[r2SCAN+rVV10] Au single atom on pristine 1T-phase HfSe2 monolayer, free-standing (remark: not checked against measurements): ΔE‡ for passage through the sheet, relative to the landing site = 1.70 eV, penetration barrier through the sheet from the most stable site = 1.71 eV
[RPBE on r2SCAN+rVV10 geometries] one Re atom on free-standing graphene with a Stone-Wales defect (remark: not checked against measurements): ΔE‡ for passage through the sheet, relative to the landing site = 3.21 eV
[RPBE on r2SCAN+rVV10 geometries] single Sc atom on freestanding graphene with a H-terminated four-atom hole (one C and its three neighbours), one H on each of 6 rim atoms (remark: not checked against measurements; leaving the opening costs more): ΔE‡ for passage through the sheet, relative to the landing site = 0.29 eV
[r2SCAN+rVV10] free-standing defect-free h-BN monolayer with one Al adatom, at 2% biaxial tensile strain (remark: not checked against measurements): ΔE‡ for passage through the sheet, relative to the landing site = 5.56 eV
[HSE06+rVV10 on r2SCAN+rVV10 geometries] V adatom on suspended graphene with a double vacancy in which 4 of the edge carbons are substituted by N (remark: not checked against measurements; leaving the opening costs more): ΔE‡ for passage through the sheet, relative to the landing site = 0.04 eV
[HSE06+rVV10 on r2SCAN+rVV10 geometries] Pb adatom on substrate-free graphene with a 5/7-ring tilt grain boundary of misorientation 21.8° (remark: not checked against measurements; assumes that the spin changes freely): ΔE‡ for passage through the sheet, relative to the landing site = 10.18 eV
[rev-vdW-DF2 on r2SCAN+rVV10 geometries] one F atom on free-standing monolayer 1H-MoS2 with O in place of one S of the upper face (remark: r2SCAN+rVV10 missed the one such barrier measured; the atom probably desorbs more easily than it passes; partly strain, at r2SCAN+rVV10's lattice constant): barrier to pass through the sheet from where it lands (from above) = 3.03 eV, barrier to pass through the sheet from where it lands (from below) = 3.03 eV
[RPBE on r2SCAN+rVV10 geometries] one titanium atom on an unsupported 1H-MoTe2 monolayer with a pair of tellurium vacancies stacked directly above one another in the two faces (remark: not checked against measurements; assumes that the spin changes freely; leaving the opening costs more): ΔE‡ for passage through the sheet, relative to the landing site = 1.04 eV
[RPBE on r2SCAN+rVV10 geometries] single Ir atom on unsupported 1H-phase MoSe2 monolayer with a Mo vacancy and three of the Se atoms bonded to it also missing, cut from the upper face (remark: not checked against measurements; the top is a crossing of two electronic states; leaving the opening costs more): Eb(top→bottom) through the sheet, referenced to the landing site = 0.12 eV, activation energy for passing through the sheet from below, starting from the landing site = 0.05 eV
[rev-vdW-DF2 on r2SCAN+rVV10 geometries] Ni single atom + 2 V_S2 (adjacent columns) in free-standing 1H-WS2 monolayer (remark: not checked against measurements): ΔE‡ for passage through the sheet, relative to the landing site = 1.91 eV
[RPBE on r2SCAN+rVV10 geometries] single Pd atom on unsupported 1H-phase WSe2 monolayer with a W vacancy and three of the Se atoms bonded to it also missing, cut from the upper face (remark: not checked against measurements; leaving the opening costs more; this method shows no barrier at that structure): activation energy for passing through the sheet from below, starting from the landing site = -0.02 eV
[rev-vdW-DF2 on r2SCAN+rVV10 geometries] one Ru atom on free-standing monolayer 1H-MoS2 with one S vacancy in the upper face (remark: not checked against measurements; assumes that the spin changes freely): Eb(top→bottom) through the sheet, referenced to the landing site = 3.80 eV, activation energy for passing through the sheet from below, starting from the landing site = 2.05 eV
[rev-vdW-DF2 on r2SCAN+rVV10 geometries] single Co atom on unsupported monolayer hexagonal BN with one B vacancy at 2% equibiaxial tensile strain (remark: not checked against measurements; leaving the opening costs more): ΔE‡ for passage through the sheet, relative to the landing site = 0.55 eV
[r2SCAN+rVV10] one Rh atom on free-standing monolayer 1T-SnS2 with one S vacancy in the upper face (remark: not checked against measurements; a trap on the path costs more to leave; from below, a trap on the path costs more to leave): Eb(top→bottom) through the sheet, referenced to the landing site = 1.19 eV, activation energy for passing through the sheet from below, starting from the landing site = 1.03 eV
[RPBE on r2SCAN+rVV10 geometries] single Ti adatom on free-standing monolayer h-BN with an H-terminated six-atom ring vacancy (6 rim atoms, one H each) (remark: not checked against measurements; an electronic state is unsure; assumes that the spin changes freely): ΔE‡ for passage through the sheet, relative to the landing site = 0.36 eV
[rev-vdW-DF2 on r2SCAN+rVV10 geometries] Au single atom on pristine 1T-phase TiS2 monolayer, free-standing (remark: not checked against measurements): ΔE‡ for passage through the sheet, relative to the landing site = 1.99 eV
[HSE06+rVV10 on r2SCAN+rVV10 geometries] one In atom on free-standing pristine hexagonal bilayer SiO2 (remark: not checked against measurements): ΔE‡ for passage through the sheet, relative to the landing site = 1.38 eV
[RPBE on r2SCAN+rVV10 geometries] single Mo atom on free-standing graphene with a mono-H-terminated divacancy (4 rim atoms, one H each) (remark: not checked against measurements; a trap on the path costs more to leave): ΔE‡ for passage through the sheet, relative to the landing site = 2.27 eV
[HSE06-D3(BJ) on r2SCAN+rVV10 geometries] single oxygen atom on a pristine suspended graphene membrane (remark: r2SCAN+rVV10 missed the one such barrier measured; bonds of the sheet break open; the atom probably desorbs more easily than it passes; partly strain, at r2SCAN+rVV10's lattice constant): activation barrier for migration from the landing site through the 2D layer = 5.25 eV
[r2SCAN+rVV10] Nb single atom on a free-standing 1H-MoS2 monolayer with a single O-for-S substitution in the top S layer (remark: not checked against measurements; a trap on the path costs more to leave; from below, a trap on the path costs more to leave; assumes that the spin changes freely): Eb(top→bottom) through the sheet, referenced to the landing site = 2.53 eV, activation energy for passing through the sheet from below, starting from the landing site = 1.91 eV
[HSE06+rVV10 on r2SCAN+rVV10 geometries] Re adatom on free-standing h-BN monolayer containing a four-atom nanopore (one N and its three nearest neighbours) with O in place of its 6 rim atoms (remark: not checked against measurements): ΔE‡ for passage through the sheet, relative to the landing site = 1.58 eV
[rev-vdW-DF2 on r2SCAN+rVV10 geometries] one platinum atom on an unsupported, defect-free monolayer of 1H-MoS2 (remark: not checked against measurements): ΔE‡ for passage through the sheet, relative to the landing site = 4.68 eV
[HSE06+rVV10 on r2SCAN+rVV10 geometries] single Ir adatom on freestanding graphene with one C vacancy, lattice expanded 4% in both in-plane directions (remark: not checked against measurements; leaving the opening costs more): ΔE‡ for passage through the sheet, relative to the landing site = 1.74 eV
[r2SCAN+rVV10 on rev-vdW-DF2 geometries] one copper atom on an unsupported 1H-NbS2 monolayer with a pair of sulfur vacancies stacked directly above one another in the two faces (remark: not checked against measurements; noisy, as this method makes the sheet falsely magnetic): ΔE‡ for passage through the sheet, relative to the landing site = 1.27 eV
[rev-vdW-DF2 on r2SCAN+rVV10 geometries] one vanadium atom on a suspended hexagonal BN single layer with one nitrogen monovacancy (remark: not checked against measurements; the top is a crossing of two electronic states; a trap on the path costs more to leave; from below, a trap on the path costs more to leave; assumes that the spin changes freely; leaving the opening costs more): Eb(top→bottom) through the sheet, referenced to the landing site = 1.50 eV, activation energy for passing through the sheet from below, starting from the landing site = 1.50 eV
[rev-vdW-DF2 on r2SCAN+rVV10 geometries] one Mg atom on free-standing pristine monolayer InSe (remark: not checked against measurements; may not be converged; a trap on the path costs more to leave): ΔE‡ for passage through the sheet, relative to the landing site = 1.16 eV
[HSE06+rVV10 on r2SCAN+rVV10 geometries] single Pb atom on a freestanding h-BN monolayer with a tetravacancy made by removing one nitrogen atom and its three nearest neighbours (remark: not checked against measurements; leaving the opening costs more): ΔE‡ for passage through the sheet, relative to the landing site = 0.06 eV
[rev-vdW-DF2 on r2SCAN+rVV10 geometries] single Ti atom on Se-deficient freestanding monolayer InSe, one Se atom removed from the top surface (remark: not checked against measurements; from below, a trap on the path costs more to leave; leaving the opening costs more): Eb(top→bottom) through the sheet, referenced to the landing site = 0.52 eV, activation energy for passing through the sheet from below, starting from the landing site = 0.65 eV
[rev-vdW-DF2] one tin atom on an unsupported, defect-free monolayer of 1H-NbS2 (remark: not checked against measurements): ΔE‡ for passage through the sheet, relative to the landing site = 5.37 eV
[HSE06+rVV10 on r2SCAN+rVV10 geometries] one Fe atom on free-standing monolayer 1T-HfS2 with one S vacancy in the upper face (remark: not checked against measurements; assumes that the spin changes freely): Eb(top→bottom) through the sheet, referenced to the landing site = 1.87 eV, activation energy for passing through the sheet from below, starting from the landing site = 1.76 eV
[HSE06+rVV10 on r2SCAN+rVV10 geometries] free-standing defect-free graphene with one Rh adatom, at 2% biaxial tensile strain (remark: not checked against measurements): ΔE‡ for passage through the sheet, relative to the landing site = 8.67 eV
[r2SCAN+rVV10] one tantalum atom on an unsupported 1T-PtS2 monolayer with two sulfur vacancies, one on each side, at the closest possible distance (remark: not checked against measurements; may not be converged; the empty opening is metastable; a trap on the path costs more to leave): ΔE‡ for passage through the sheet, relative to the landing site = 0.42 eV